[r2SCAN+rVV10] amorphous HfO2 surface with an OH density of 6.7 nm⁻², inhibitor layer of p-toluidine (bound by toluidine + OH* → C7H8N* + H2O), 1.19 nm² cell, 0.8 molecules per nm² (remark: one patch of a glass that a learned potential made): slab highest occupied molecular orbital (HOMO) energy, E − E_vac = -4.65 eV, E_CBM − E_vac of the slab = -1.40 eV